Calculated properties

r2SCAN predicts that BaCuAl3Si3O12 (P-3) has a ΔH_f of -2.98 eV per atom. r2SCAN gives a MoB2O6(011) slab (Pnma) a surface formation energy of 0.26 J m⁻². PBEsol predicts that Pr6Y17Mg4Pt7 (P63mc) has a volume of 26.9 Å3/atom. r2SCAN gives a Zr2GaN(10-11) slab (P6_3/mmc) a work function Φ of 3.78 eV. r2SCAN+D4 gives Ta2Te3 (C2/m) an elongation of the Wulff shape of 1.19, an ECS flatness of 4.51, a fraction of the Wulff shape covered by the predominant {hkl} family of 69 %, an average surface energy of the equilibrium crystal shape of 0.32 J m⁻², an energy of formation for a particle 5 nanometres in size of -0.321 eV per atom and a sphericity (Wulff construction) of 0.62. r2SCAN predicts that K4Ba10CuNb15O50 (P2/m) has a ΔH_f of -3.00 eV per atom. r2SCAN gives Pt3Ge (I4/mcm) a volume of 15.8 Å3/atom. r2SCAN+U+rVV10 predicts that NiTc2O8 (C2/m) has a ρ_calc of 4.04 g cm⁻³ and an energy above the convex hull of competing phases of -96 meV per atom. r2SCAN predicts that K31Ga11Te12 (P3) has a calculated VBM–CBM gap of 0.82 eV. HSE06+D3 predicts that LiCu2PSe4 (I-4) has a calculated direct gap E_g^dir of 1.92 eV, a calculated E_gap with SO coupling of 1.71 eV, a ρ_calc of 4.99 g cm⁻³ and an energy above the convex hull of competing phases of 35 meV per atom. r2SCAN gives the (0001) surface of NaYPt6Ag2B2 (P6/mmm) a surface formation energy of 1.15 J m⁻². r2SCAN+rVV10 gives RbPtBi (I4/mmm) a magnetic moment of 0.00 μB per atom.